Computed values

When the reaction Hf(OtBu)4 → C16H35HfO4* + H* (by C-H scission; Hf(OtBu)4 = tetrakis(tert-butoxo)hafnium) at a full inhibitor layer of trimethoxy(propyl)silane (bound by Si(nPr)(OMe)3 → SiC5H13O2* + CH2O* + ½ H2; 2.0 per nm²) on bare W(110) surface (A = 1.48 nm² per cell) is calculated with optB88-vdW//r2SCAN+rVV10 (remark: not checked against measurements; the inhibitors move aside, over an unknown barrier), the reaction energy from the separated reactants to the adsorbed products is -0.20 eV.